First-principles data

At the r²SCAN level, Be2ZnTe3 in #9 shows a ΔEf of -0.49 eV atom⁻¹.

According to HSE, ordered Ta0.5Nb0.5N in #156 has a ΔEf of -1.23 eV atom⁻¹.

At the GGA-PBEsol level, La4AgAl in #123 shows a ΔEf of -0.17 eV atom⁻¹.

At the PBEsol+D3(BJ) level, GaSnBi in #107 (remark: doubtful: it includes the strain energy of another functional's geometry) shows a ΔEf of 0.01 eV atom⁻¹.

According to r²SCAN, V5Mo3 in #123 has a ΔEf of -0.11 eV atom⁻¹.

At the RPA@r²SCAN level, Al6AsN5 in #157 shows a ΔEf of -1.27 eV atom⁻¹.

According to GGA-PBEsol, Sc8ZrN6 in #148 has a ΔEf of -1.70 eV atom⁻¹.

According to vdW-DF2, Mo2Re2S5Te2Se in #6 (remark: doubtful: it includes the strain energy of another functional's geometry) has a ΔEf of -0.34 eV atom⁻¹.

According to r²SCAN+D3(BJ), Sr2SnI6 in #12 has a ΔEf of -1.73 eV atom⁻¹.

At the N12 level, Ir7NiSnGe3 in #8 (remark: doubtful: it includes the strain energy of another functional's geometry) shows a ΔEf of -0.21 eV atom⁻¹.

At the r²SCAN+SOC level, HfTa2MoC4 in #12 (remark: doubtful: it includes the strain energy of another functional's geometry) shows a ΔEf of -0.65 eV atom⁻¹.

According to PET-OMat-S (machine-learned potential), Y3N2 in #166 has a ΔEf of -1.41 eV atom⁻¹.

According to HSE, In3As2Sb in Cmc21 (remark: doubtful: it includes the strain energy of another functional's geometry) has a ΔEf of -0.29 eV atom⁻¹.

At the GGA-PBEsol level, Ta2W in #139 shows a ΔEf of -0.07 eV atom⁻¹.

At the LDA level, Rb2ReBr6 in #225 (remark: not the ground state; doubtful: it includes the strain energy of another functional's geometry) shows a ΔEf of -1.24 eV atom⁻¹.

According to HSE, Nb5AlSn2 in #140 (remark: doubtful: it includes the strain energy of another functional's geometry) has a ΔEf of -0.33 eV atom⁻¹.

According to GGA-PBEsol, Hf2VGe2 in #127 has a ΔEf of -0.65 eV atom⁻¹.

At the WC level, YAgSn in P63mc (remark: doubtful: it includes the strain energy of another functional's geometry) shows a ΔEf of -0.67 eV atom⁻¹.

According to GGA-PBEsol, MgCr5Se8 in #216 has a ΔEf of -0.52 eV atom⁻¹.

According to rev-vdW-DF2, Ni2CuAl4 in R-3m (remark: doubtful: it includes the strain energy of another functional's geometry) has a ΔEf of -0.48 eV atom⁻¹.

According to SCAN, Sr2SnRuO6 in #12 (remark: doubtful: it includes the strain energy of another functional's geometry) has a ΔEf of -2.22 eV atom⁻¹.

According to PET-OMat-S (machine-learned potential), Fe8InGaAl6 in #69 has a ΔEf of -0.17 eV atom⁻¹.

At the WC level, Ti4Fe3RuAl8 in #215 (remark: doubtful: it includes the strain energy of another functional's geometry) shows a ΔEf of -0.42 eV atom⁻¹.

At the mBEEF level, CdHg3S4 in P-43m shows a ΔEf of -0.31 eV atom⁻¹.

According to HSE, TiNb3Mo4 in Pmmm has a ΔEf of -0.09 eV atom⁻¹.

At the BEEF-vdW level, La6NO5 in #12 (remark: doubtful: it includes the strain energy of another functional's geometry) shows a ΔEf of -2.68 eV atom⁻¹.

At the r²SCAN+SOC level, ordered LaAl0.5Ga0.5 in #63 shows a ΔEf of -0.59 eV atom⁻¹.

At the rev-vdW-DF2 level, TiSn2TaSe5S3 in #6 shows a ΔEf of -0.71 eV atom⁻¹.

At the optB88-vdW level, Mn2CuAs2O8 in P-1 (remark: doubtful: it includes the strain energy of another functional's geometry) shows a ΔEf of -1.24 eV atom⁻¹.

At the LDA level, IrRh3 in #47 shows a ΔEf of -0.02 eV atom⁻¹.

At the HSE level, TiNb2CN2 in #139 (remark: doubtful: it includes the strain energy of another functional's geometry) shows a ΔEf of -1.14 eV atom⁻¹.

At the SevenNet-0+D3(BJ) (machine-learned potential) level, a two-dimensional crystal of BaSbSe2F in #14 (1 monolayer) shows a ΔEf of -1.71 eV atom⁻¹.